{"formula": "baddeleyite-type hafnium oxide", "case": "tin–tantalum complex (Sn(Hf)–Ta(Hf)), charge 0, spin 1/2, about C1 symmetry, nucleus: Sn with 7 O at 2.05 to 2.44 Å, part of the defect and with the most spin", "xc": "HSE", "remark": "this charge is never the stable one; the isotropic part lacks core polarization", "a_iso(¹¹⁹Sn) [MHz]": -24180, "anisotropic ¹¹⁹Sn hyperfine coupling constant b (A∥ = a + 2b) [MHz]": -60.1}
{"formula": "gas-phase protolysis SiH(CH3)3 + CH3C(O)OH → Si(CH3)3(OC(CH3)(O)) + H2", "xc": "ωB97M-V//ωB97X-D3(BJ)", "Eckart κ(T) for the highest transition state at T = 100 °C": 1.6, "Eckart κ(T) for the highest transition state at T = 200 °C": 1.3, "Eckart κ(T) for the highest transition state at T = 300 °C": 1.2, "Eckart κ(T) for the highest transition state at T = 400 °C": 1.1}
{"formula": "clean TiN(100)", "case": "O atom (in C9H21O3Ti; bonded to C and Ti, and to Ti of the surface; one of 3 alike) of the adsorbed product of the step Ti(OiPr)4 → Ti(OiPr)3* + OiPr*, coverage 0.86 per nm²", "xc": "r2SCAN ΔSCF on r2SCAN+rVV10 geometries", "remark": "not checked against measurements; not fully relaxed in its magnetic state; the product may have lower forms; the hole is probably overscreened in this small cell", "core-level O 1s binding-energy shift (relative to O bonded to C and Ti in gaseous Ti(OiPr)4, after adding the adsorbate-free surface's work function) [eV]": -1.31, "final-state (screening) part of the O 1s shift (relative to O bonded to C and Ti in gaseous Ti(OiPr)4, after adding the adsorbate-free surface's work function) [eV]": -1.89}
{"formula": "Ir(111), with a quarter layer of O in fcc hollows (2×2)", "case": "surface Ir atom (bonded to O and 9 Ir, and to I of the adsorbate; 1.2 Å below the adsorbate-free surface's top heavy atom; one of 2 alike) beside intact adsorbed TiI4, coverage 0.98 per nm²", "xc": "r2SCAN ΔSCF on r2SCAN+rVV10 geometries", "remark": "its lab check passed, but had no case like this; at best metastable, as a reacted form is lower; a bond of the surface opens", "Ir 4f7/2 binding energy (referenced to the Fermi level, calibrated to one measured line) [eV]": 60.71, "Ir 4f7/2 core-level shift with respect to the substrate line [eV]": -0.10, "ΔBE_initial(Ir 4f7/2) vs. substrate peak [eV]": -0.13, "core-hole screening contribution to the Ir 4f7/2 BE shift relative to the substrate signal [eV]": 0.03}
{"formula": "free-standing 1T-PtSe2 monolayer with Hf at the Pt site", "xc": "HSE", "remark": "a hybrid suits the metal reservoir poorly; not checked against measurements", "formation energy when neutral (from hcp Hf and fcc Pt) [eV]": -2.56}
{"formula": "In-Ga-Zn oxide (amorphous, 2:1:1 metal atomic ratio)", "case": "O atom (bonded to 3 In and 1 Zn; 3.19 Å from the defect) at an O vacancy with one H 3.1 Å away (charge -1; as H on metal; the missing O was bonded to 1 Ga and 2 Zn; the metals nearest to the vacant site are Zn at 1.6 Å, Ga at 1.6 Å, Zn at 2.2 Å, Zn at 2.6 Å and In at 3.3 Å)", "xc": "r²SCAN", "remark": "such values missed their lab check; a learned potential made the glass; the structure isn't a minimum in HSE06; it may ionize in a larger cell; metals trap two of the electrons, and in HSE06 such forms are almost never as stable as charge +1", "C_Q(¹⁷O) [MHz]": 4.79, "EFG asymmetry parameter η": 0.40}
{"formula": "zinc-blende gallium phosphide", "sg": "F-43m, #216", "case": "molybdenum atom occupying a gallium lattice site, in its lowest form at each charge", "xc": "DD-r2SCAN", "remark": "not checked against measurements", "defect relaxation volume for q = 0 [Å^3]": 2.4, "biaxial strain coefficient of the defect formation energy ((001) plane, tensile positive), lowest value over all orientations, charge state 0 [meV/%]": -25, "largest (most positive or least negative) strain derivative of the formation energy among defect orientations, (001) biaxial tension, q = 0 [meV/%]": 3, "lowest slope of formation energy vs. tensile strain among defect orientations, uniaxial stress along [110], charge 0 [meV/%]": -12, "highest slope of formation energy vs. tensile strain among defect orientations, uniaxial stress along [110], charge 0 [meV/%]": 1}
{"formula": "In-Ga-Zn oxide (amorphous, 10:1:1 metal atomic ratio)", "case": "In atom (bonded to 6 O at 2.08 to 2.38 Å), defect-free, quenched sample 6", "xc": "r2SCAN with semicore states", "remark": "such values missed their lab check, which had only other elements; a learned potential made the glass", "¹¹⁵In NMR quadrupolar coupling parameter C_Q [MHz]": -253}
{"formula": "P_ad on the (10-11) face of Ru", "case": "1.5 P atoms/nm², most stable site", "xc": "rev-vdW-DF2", "remark": "this method missed its lab check on pure metals", "P adsorbate formation energy relative to PH3(g) less 3/2 H2(g) (negative means exothermic) [eV]": -3.01}
{"formula": "pristine (111) facet of Al", "case": "ordered monolayer of the phosphonic acid C2H7O3P (R-PO(OH)2 → RPO3H* + ½ H2, R = ethyl), 4.84 molecules per nm², 1 per cell", "xc": "BEEF-vdW on rev-vdW-DF2 geometries", "remark": "not checked against measurements", "surface work function prior to functionalisation [eV]": 4.32}
{"formula": "hafnon (hafnium silicate)", "case": "boron–yttrium complex (B(Si)–Y(Hf)), charge -1, spin 1/2, about Cs symmetry", "xc": "PBEsol on HSE06 geometries", "summed spin population Σρ(B) [electrons]": -0.01, "summed spin population Σρ(Hf) [electrons]": 0.01, "summed spin population Σρ(O) [electrons]": 0.99, "summed spin population Σρ(Si) [electrons]": 0.00, "summed spin population Σρ(Y) [electrons]": 0.01}
{"formula": "hydroxylated β-Ga2O3(010), with 5.8 terminal OH and 5.8 bridging OH per nm²", "case": "reaction O-H* + Sn(iPr)(NMe2)3 → O-Sn(iPr)(NMe2)2* + HNMe2 (first ligand exchange), 1.37 nm² cell", "xc": "ωB97M-V//r2SCAN+rVV10", "remark": "r2SCAN+rVV10 missed its lab check on barriers; a lower path may exist", "activation energy from the adsorbed state [eV]": 0.31, "transition-state energy relative to the separated reactants [eV]": -1.07, "reverse barrier from the adsorbed products [eV]": 0.61, "overall barrier height, largest energy difference between any state and a later, higher one, counting desorption [eV]": 0.38}
{"formula": "monoclinic ZrO2", "sg": "P21/c", "case": "La on Zr's site next to Ta on Zr's site, charge 0, atom: Ta with 7 O at 1.94 to 2.24 Å, part of the defect", "xc": "HSE06 ΔSCF on r2SCAN geometries", "remark": "such values missed their lab check, which had only other elements; the frozen core may make Ta's shifts 10 to 20% too large", "Ta 4f core-level shift with respect to Ta_Zr in the +1 charge state [eV]": -0.32}
{"formula": "reaction Si2H6* → 2 SiH3* on Si-terminated PtSi(011) (axes b < a < c) precovered with 5.1 F per nm²", "case": "1.58 nm² cell", "xc": "optB88-vdW//rev-vdW-DF2", "remark": "not checked against measurements; it may split as it lands", "reaction energy E_rxn, non-interacting separate adsorbates [eV]": -0.43}
{"formula": "pristine tungsten (110) substrate", "case": "surface W atom (bonded to 10 W, and to C and Co of the adsorbate; level with the adsorbate-free surface's top heavy atom) beside the adsorbed product of the step CCTBA → CO* + C11H10Co2O5* (CCTBA dissociates at its Co-C bond), coverage 0.88 per nm²", "xc": "r2SCAN on r2SCAN+rVV10 geometries", "remark": "the product may have lower forms", "ground-state Bader charge of W [e]": 0.33, "W Bader charge (core-hole state, incl. hole charge) [e]": -0.30}
{"formula": "the reactant complex of the gas-phase protolysis Ni(tmeda)Cl2 + CH3CH(CH3)OH → Ni(CH3CH(CH3)O)(tmeda)Cl + HCl", "case": "triplet; tmeda: tetramethylethylenediamine", "xc": "r2SCAN-D4//ωB97X-D3(BJ)", "remark": "not checked against measurements", "enthalpy change from the free reactants at 298 K [kJ/mol]": -60.1}
{"formula": "TiCl4 adsorbed on Al-terminated γ-TiAl(110) precovered with 8.8 CH3 per nm²", "case": "1.37 nm² cell", "xc": "rev-vdW-DF2", "remark": "the surface itself rearranges; the layer rearranges into a higher form than its reference, and a lower one may exist; the layer has a lower arrangement that the search missed; the search may have missed a lower arrangement of the layer; may include a further rebuilding of the surface; the layer is metastable", "shortest bond from adsorbate Ti to surface Ti [angstrom]": 2.74, "smallest bond length between Ti of the adsorbate and Al of the surface [angstrom]": 2.82, "smallest bond length between Cl of the adsorbate and Al of the surface [angstrom]": 2.35, "longest Ti-Cl bond length in the adsorbate [angstrom]": 2.40}
{"formula": "clean GaAs(110)", "case": "reaction H2O(g) → OH* + H* (dissociative adsorption; OH goes to the Ga atom and H to the As atom) at two bonded surface atoms (bare Ga and bare As), 1.35 nm² cell", "xc": "rev-vdW-DF2//r2SCAN+rVV10", "remark": "r2SCAN+rVV10 missed its lab check on barriers", "activation energy from the adsorbed state [eV]": 1.44, "transition-state energy relative to the separated reactants [eV]": 0.65, "reverse activation barrier Ea(rev) [eV]": 0.56}
{"formula": "vacant As site close to the coherent, pseudomorphic In0.5Al0.5As/In0.5Ga0.5As(001) interface", "case": "9.5 Å into the In0.5Ga0.5As from interface 2, at a site bonded to 2 Ga + 2 In, Fermi level at the VBM of In0.5Ga0.5As, against grey As", "xc": "HSE", "remark": "one site in one model; not checked against measurements", "ΔEf, charge state +3 [eV]": 2.64, "ΔEf, charge state +2 [eV]": 2.65, "ΔEf, charge state +1 [eV]": 2.07, "ΔEf, charge state 0 [eV]": 2.85, "ΔEf, charge state -2 [eV]": 4.69}
{"formula": "the aqueous cleavage of the Si-N bond of SiF3-N(SiH3)2 (a cluster model of silicon nitride) by H2O2 (keeping its O-O bond)", "case": "3 further explicit waters, etchant at 1 mol/L, associative path", "xc": "LC-ωPBE-D3(BJ)/SMD//B3LYP-D4", "remark": "this method missed its lab check", "Gibbs free energy of the third intermediate (adduct) relative to the separated reactants at 25 °C [kJ/mol]": 8.6, "Gibbs free energy of TS4 (Si–O bond formation) relative to the separated reactants at 25 °C [kJ/mol]": 35.3, "Gibbs free energy of the fourth intermediate (adduct) relative to the separated reactants at 25 °C [kJ/mol]": 23.7, "Gibbs energy at 25 °C of transition state 5 (3 hydrogen transfers) with respect to the infinitely separated reactants [kJ/mol]": 29.2, "ΔG for forming the fifth intermediate, an adduct, from the separate reactants at 25 °C [kJ/mol]": 10.9, "Gibbs energy of the sixth transition state relative to the separated reactants (Si-N breaks and H transfer, 25 °C) [kJ/mol]": 39.0}
{"formula": "O vacancy near the amorphous SiO2/β-Ga2O3(-201) interface", "case": "6.1 Å into the β-Ga2O3 from interface 1, at a site bonded to 4 Ga, Fermi level at the VBM of β-Ga2O3, against O2 molecules", "xc": "HISS", "remark": "one site in one model; not checked against measurements", "ΔEf, charge state +1 [eV]": 1.94, "ΔEf, charge state 0 [eV]": 5.33}
{"formula": "In-Zn-O in the amorphous phase (In:Zn at. ratio 5:1)", "case": "O atom (bonded to 4 In at 2.19 to 2.34 Å), defect-free, quenched sample 4", "xc": "r2SCAN with semicore states", "remark": "such values missed their lab check; a learned potential made the glass", "C_Q(¹⁷O) [MHz]": 2.08}
{"formula": "trimolybdenum silicide (Mo3Si)", "sg": "Pm-3n, #223", "case": "interstitial carbon (C(i)) diffusion", "xc": "r2SCAN+rVV10 on rescaled r2SCAN geometries", "remark": "not checked against measurements", "3D migration energy barrier Em without zero-point correction [eV]": 0.38, "3D diffusion barrier with r2SCAN zero-point correction [eV]": 0.36}
{"formula": "wurtzite AlN", "sg": "P63mc", "case": "C on Al's site, net spin 0 μB at charge +1 and 1 μB at charge 0", "xc": "HSE", "mass-weighted structural difference ΔQ = (Σ mi ΔR_i²)^½ between charge states +1 and 0 [amu^½ Å]": 3.69, "largest atomic displacement between the +1 and 0 charge states [angstrom]": 0.63}